Simulation summary

Ti on Ga's site in wurtzite GaN (P63mc) (charge 0, spin 1/2, about Cs symmetry, nucleus: Ga with 4 N at 1.94 to 1.95 Å, 3.2 Å from the atom with the most spin, mean of 2 alike) was studied in r2SCAN on HSE06 geometries (remark: the sign means little, as η is near 1), where its ⁶⁹Ga quadrupole coupling constant equals 2.75 MHz.